Computed values

r2SCAN meta-GGA run on ScSi2 [P6/mmm], on the lattice of YSi2 finished: density of states within about 0.2 eV of the Fermi level = 0.626 states/eV per atom, mean Fermi velocity = 6.266 10⁵ m/s
r2SCAN meta-GGA run on tetragonal Cu1 Hf1 P2 [P4/nmm] (remark: doubtful: the average over energy may be far from the value at the Fermi level itself, and can even change the other way) finished: density of states within about 0.2 eV of the Fermi level = 0.282 states/eV per atom
GGA-PBEsol run on monoclinic Ca2 Co3 Fe1 P2 Si2 [C2], -1.2% (001) biaxial strain finished: density of states within about 0.2 eV of the Fermi level = 0.491 states/eV per atom, energy relative to the unstrained cell = 3.692 meV/atom, mean in-plane stress, positive in tension = -3.660 GPa
HSE06 hybrid DFT run on rhombohedral Ba2 Cu1 Pd1 [R3m] finished: density of states within about 0.2 eV of the Fermi level = 0.732 states/eV per atom, mean Fermi velocity = 4.269 10⁵ m/s
r2SCAN meta-GGA run on tetragonal Hf1 Zn3 [P4/mmm] finished: density of states within about 0.2 eV of the Fermi level = 0.399 states/eV per atom, Drude plasma energy (mean over directions) = 6.172 eV, Drude plasma energy (in the basal plane) = 6.357 eV, Drude plasma energy (along c) = 5.784 eV, resistivity times mean free path, ρλ (mean over directions) = 10.30 10⁻¹⁶ Ω m², resistivity times mean free path, ρλ (in the basal plane) = 9.557 10⁻¹⁶ Ω m²
GGA-PBEsol run on tetragonal Cu1 Hf2 Zr1 [P4/mmm] finished: density of states within about 0.2 eV of the Fermi level = 0.814 states/eV per atom, mean Fermi velocity = 2.750 10⁵ m/s, shear modulus (Hill average) = 51.36 GPa, Young's modulus (Hill average) = 134.8 GPa, elastic constant C11 = 196.4 GPa, elastic constant C12 = 63.42 GPa
r2SCAN+D3(BJ) run on Cu (copper), +1% (110) biaxial strain finished: density of states within about 0.2 eV of the Fermi level = 0.283 states/eV per atom, mean Fermi velocity = 11.44 10⁵ m/s, Drude plasma energy (mean over directions) = 9.312 eV, resistivity times mean free path, ρλ (mean over directions) = 6.525 10⁻¹⁶ Ω m², energy relative to the unstrained cell = 2.307 meV/atom, mean in-plane stress, positive in tension = 3.101 GPa [lab value: unstrained Cu (Fm-3m): plasma energy = 9.3 eV (optical constants)]
DFT-LDA run on hexagonal ordered Hf0.5Zr0.5B2 [P6/mmm] finished: density of states within about 0.2 eV of the Fermi level = 0.094 states/eV per atom